AMSET without the carriers' screening of phonons (r2SCAN's bands fitted to HSE06's, with spin-orbit coupling) gives As1 Cd1 Sb1 Zn1 (P2_12_12_1, orthorhombic) (temperature: 600, bands: hse06, carriers: holes, doping: 19) a Seebeck coefficient calculated with AMSET at 600 K and a hole concentration of 10¹⁹ cm⁻³ of 241 uV/K, a peak thermoelectric power factor (PF) for holes calculated with AMSET at 600 K of 18.3 μW/(cm K²), a (S²σ)_max for hole doping along the highest-PF axis (AMSET, T = 600 K) of 23.9 μW/(cm K²), an AMSET peak σS² along the most favorable axis divided by σS² along the least favorable axis at equal p-type doping and 600 K of 1.6 and a ZT_max (p-type, T = 600 K, κ_ph assumed) of 0.57. AMSET without the carriers' screening of phonons (r2SCAN's bands fitted to HSE06's, with spin-orbit coupling) gives ordered SnTe0.2S0.8 (Cmc2_1, orthorhombic) (temperature: 600, bands: hse06, carriers: holes, doping: 19) a Seebeck coefficient calculated with AMSET at 600 K and a hole concentration of 10¹⁹ cm⁻³ of 316 uV/K, a peak thermoelectric power factor (PF) for holes calculated with AMSET at 600 K of 4.8 μW/(cm K²), a (S²σ)_max for hole doping along the highest-PF axis (AMSET, T = 600 K) of 8.5 μW/(cm K²), an AMSET peak σS² along the most favorable axis divided by σS² along the least favorable axis at equal p-type doping and 600 K of 4.1 and a ZT_max (p-type, T = 600 K, κ_ph assumed) of 0.24. AMSET without the carriers' screening of phonons (r2SCAN's bands fitted to HSE06's, with spin-orbit coupling) predicts that Au1 Cu1 O2 (P2_1/c, monoclinic) (temperature: 600, bands: hse06, carriers: holes, doping: 19) has a Seebeck coefficient calculated with AMSET at 600 K and a hole concentration of 10¹⁹ cm⁻³ of 604 uV/K, a peak thermoelectric power factor (PF) for holes calculated with AMSET at 600 K of 12.8 μW/(cm K²), a (S²σ)_max for hole doping along the highest-PF axis (AMSET, T = 600 K) of 20.1 μW/(cm K²), an AMSET peak σS² along the most favorable axis divided by σS² along the least favorable axis at equal p-type doping and 600 K of 2.3 and a ZT_max (p-type, T = 600 K, κ_ph assumed) of 0.61. AMSET without the carriers' screening of phonons (r2SCAN's bands fitted to HSE06's, with spin-orbit coupling) gives Ag1 Cu2 P1 Se4 (I-42m, tetragonal) (temperature: 600, bands: hse06, carriers: holes, doping: 19) a Seebeck coefficient calculated with AMSET at 600 K and a hole concentration of 10¹⁹ cm⁻³ of 414 uV/K, a peak thermoelectric power factor (PF) for holes calculated with AMSET at 600 K of 34.1 μW/(cm K²), a (S²σ)_max for hole doping along the highest-PF axis (AMSET, T = 600 K) of 35.2 μW/(cm K²), an AMSET peak σS² along the most favorable axis divided by σS² along the least favorable axis at equal p-type doping and 600 K of 1.1 and a ZT_max (p-type, T = 600 K, κ_ph assumed) of 0.95. AMSET without the carriers' screening of phonons (r2SCAN's bands fitted to HSE06's, with spin-orbit coupling) predicts that TlRh5S8 (C2/m) (temperature: 600, bands: hse06, carriers: holes, doping: 19) has a Seebeck coefficient calculated with AMSET at 600 K and a hole concentration of 10¹⁹ cm⁻³ of 485 uV/K, a peak thermoelectric power factor (PF) for holes calculated with AMSET at 600 K of 12.5 μW/(cm K²), a (S²σ)_max for hole doping along the highest-PF axis (AMSET, T = 600 K) of 16.2 μW/(cm K²), an AMSET peak σS² along the most favorable axis divided by σS² along the least favorable axis at equal p-type doping and 600 K of 1.6 and a ZT_max (p-type, T = 600 K, κ_ph assumed) of 0.61. AMSET without the carriers' screening of phonons (r2SCAN's bands fitted to HSE06's, with spin-orbit coupling) predicts that Bi1 Ru1 Te1 (P2_1/c, monoclinic) (temperature: 600, bands: hse06, carriers: holes, doping: 19) has a Seebeck coefficient calculated with AMSET at 600 K and a hole concentration of 10¹⁹ cm⁻³ of 397 uV/K, a peak thermoelectric power factor (PF) for holes calculated with AMSET at 600 K of 39.4 μW/(cm K²), a (S²σ)_max for hole doping along the highest-PF axis (AMSET, T = 600 K) of 43.5 μW/(cm K²), an AMSET peak σS² along the most favorable axis divided by σS² along the least favorable axis at equal p-type doping and 600 K of 1.3 and a ZT_max (p-type, T = 600 K, κ_ph assumed) of 1.27. AMSET without the carriers' screening of phonons (r2SCAN's bands fitted to HSE06's, with spin-orbit coupling) predicts that Ba1 N2 Zn2 (I4_1/amd, tetragonal) (temperature: 600, bands: hse06, carriers: holes, doping: 19) has a Seebeck coefficient calculated with AMSET at 600 K and a hole concentration of 10¹⁹ cm⁻³ of 414 uV/K, a peak thermoelectric power factor (PF) for holes calculated with AMSET at 600 K of 7.1 μW/(cm K²), a (S²σ)_max for hole doping along the highest-PF axis (AMSET, T = 600 K) of 10.6 μW/(cm K²), an AMSET peak σS² along the most favorable axis divided by σS² along the least favorable axis at equal p-type doping and 600 K of 85.3 and a ZT_max (p-type, T = 600 K, κ_ph assumed) of 0.26. AMSET without the carriers' screening of phonons (r2SCAN's bands fitted to HSE06's, with spin-orbit coupling) gives Cs1 Cu1 O2 (Cmcm, orthorhombic) (temperature: 600, bands: hse06, carriers: holes, doping: 19) a Seebeck coefficient calculated with AMSET at 600 K and a hole concentration of 10¹⁹ cm⁻³ of 582 uV/K, a peak thermoelectric power factor (PF) for holes calculated with AMSET at 600 K of 2.0 μW/(cm K²), a (S²σ)_max for hole doping along the highest-PF axis (AMSET, T = 600 K) of 5.1 μW/(cm K²), an AMSET peak σS² along the most favorable axis divided by σS² along the least favorable axis at equal p-type doping and 600 K of 12.4 and a ZT_max (p-type, T = 600 K, κ_ph assumed) of 0.11. AMSET without the carriers' screening of phonons (r2SCAN's bands fitted to HSE06's, with spin-orbit coupling) predicts that AuScS2 (R-3m) (temperature: 600, bands: hse06, carriers: holes, doping: 19) has a Seebeck coefficient calculated with AMSET at 600 K and a hole concentration of 10¹⁹ cm⁻³ of 280 uV/K, a peak thermoelectric power factor (PF) for holes calculated with AMSET at 600 K of 5.8 μW/(cm K²), a (S²σ)_max for hole doping along the highest-PF axis (AMSET, T = 600 K) of 8.2 μW/(cm K²), an AMSET peak σS² along the most favorable axis divided by σS² along the least favorable axis at equal p-type doping and 600 K of 1.7 and a ZT_max (p-type, T = 600 K, κ_ph assumed) of 0.25. AMSET without the carriers' screening of phonons (r2SCAN's bands fitted to HSE06's, with spin-orbit coupling) gives scandium(III) telluride (Sc2Te3) (Fddd, orthorhombic) (temperature: 600, bands: hse06, carriers: holes, doping: 19) a Seebeck coefficient calculated with AMSET at 600 K and a hole concentration of 10¹⁹ cm⁻³ of 264 uV/K, a peak thermoelectric power factor (PF) for holes calculated with AMSET at 600 K of 10.6 μW/(cm K²), a (S²σ)_max for hole doping along the highest-PF axis (AMSET, T = 600 K) of 10.7 μW/(cm K²), an AMSET peak σS² along the most favorable axis divided by σS² along the least favorable axis at equal p-type doping and 600 K of 1.0 and a ZT_max (p-type, T = 600 K, κ_ph assumed) of 0.44. AMSET without the carriers' screening of phonons (r2SCAN's bands fitted to HSE06's, with spin-orbit coupling) gives CaPb4Se5 (I4/m) (temperature: 600, bands: hse06, carriers: holes, doping: 19) a Seebeck coefficient calculated with AMSET at 600 K and a hole concentration of 10¹⁹ cm⁻³ of 412 uV/K, a peak thermoelectric power factor (PF) for holes calculated with AMSET at 600 K of 20.3 μW/(cm K²), a (S²σ)_max for hole doping along the highest-PF axis (AMSET, T = 600 K) of 30.5 μW/(cm K²), an AMSET peak σS² along the most favorable axis divided by σS² along the least favorable axis at equal p-type doping and 600 K of 2.0 and a ZT_max (p-type, T = 600 K, κ_ph assumed) of 0.85. AMSET without the carriers' screening of phonons (r2SCAN's bands fitted to HSE06's, with spin-orbit coupling) gives Ag1 Ba1 Cu1 Si1 Te4 (I-4, tetragonal) (temperature: 600, bands: hse06, carriers: holes, doping: 19) a Seebeck coefficient calculated with AMSET at 600 K and a hole concentration of 10¹⁹ cm⁻³ of 348 uV/K, a peak thermoelectric power factor (PF) for holes calculated with AMSET at 600 K of 5.8 μW/(cm K²), a (S²σ)_max for hole doping along the highest-PF axis (AMSET, T = 600 K) of 6.5 μW/(cm K²), an AMSET peak σS² along the most favorable axis divided by σS² along the least favorable axis at equal p-type doping and 600 K of 1.4 and a ZT_max (p-type, T = 600 K, κ_ph assumed) of 0.29.